First-principles data

A (011)-oriented surface of osmium tetrabromide (OsBr₄) in Pbca (Br-terminated, with Br, OsBr₃ and OsBr₃ beneath) was studied in r2SCAN+rVV10, where its mean in-plane tensile surface stress equals 0.0 N/m.